Calculated properties

Compound & Space group & System & Method & Result \\
\hline
CaPd4Ge2 & P42/mnm & Li substituting for Pd, 1 in 16 & DFT-PBEsol & electronic density of states near the Fermi level (within about 0.4 eV) 0.455 states/eV per atom \\
Hf₃VCN₃ & #38 & - & DFT-PBEsol & electronic density of states near the Fermi level (within about 0.4 eV) 0.381 states/eV per atom; near-E_F spin polarization 5.39 %; maximum spin magnetic moment on a single atom 0.432 μB \\
ZrMnGa5 & P4/mmm & - & BEEF-vdW & electronic density of states near the Fermi level (within about 0.4 eV) 0.501 states/eV per atom; near-E_F spin polarization -26.32 %; maximum spin magnetic moment on a single atom 2.011 μB \\
MoIrCo2 & P4/mmm & neutral Ir-on-Mo antisite, 32-atom cell & DFT (r2SCAN) & electronic density of states near the Fermi level (within about 0.4 eV) 0.821 states/eV per atom; near-E_F spin polarization -7.14 %; net spin magnetic moment per cell 15.74 μB; maximum spin magnetic moment on a single atom 1.142 μB \\
β-Ta₂N & - & - & DFT (r2SCAN) & electronic density of states near the Fermi level (within about 0.4 eV) 0.346 states/eV per atom \\
Fe3Pt5Ni2 & P2/m & - & DFT (r2SCAN) & electronic density of states near the Fermi level (within about 0.4 eV) 0.663 states/eV per atom; near-E_F spin polarization -51.40 %; maximum spin magnetic moment on a single atom 3.359 μB \\
TiNbAlN & P-6m2 & neutral Nb-on-Al antisite (next to 6 Al and 6 Nb), 32-atom cell & DFT-PBEsol & electronic density of states near the Fermi level (within about 0.4 eV) 0.467 states/eV per atom \\
Sn6Te3Se2 & C2/m & - & DFT (LDA) & electronic density of states near the Fermi level (within about 0.4 eV) 0.370 states/eV per atom \\
YRh₂Zn₃ & #191 & Ag atom occupying a Rh lattice site, 1 in 12 & DFT (r2SCAN) & electronic density of states near the Fermi level (within about 0.4 eV) 0.534 states/eV per atom \\
SrCa6Mg2 & P4/mmm & neutral Sr vacancy, 36-atom cell & hybrid DFT (HSE06) & electronic density of states near the Fermi level (within about 0.4 eV) 0.873 states/eV per atom \\
CaPt₃P & #6 & neutral Ca vacancy defect, 30-atom cell & r2SCAN+SOC & electronic density of states near the Fermi level (within about 0.4 eV) 0.398 states/eV per atom \\
NbV₂Cr & #12 & - & DFT-PBEsol & electronic density of states near the Fermi level (within about 0.4 eV) 1.199 states/eV per atom; isotropic shear modulus μ (Hill approximation) 31.10 GPa; Young's modulus (Voigt–Reuss–Hill average) 88.82 GPa; mixing energy relative to V₃Cr and Nb₃Cr in the Immm structure 36.81 meV per atom; ν (Hill average) 0.428; polycrystalline longitudinal sound velocity 5.745 km s⁻¹ \\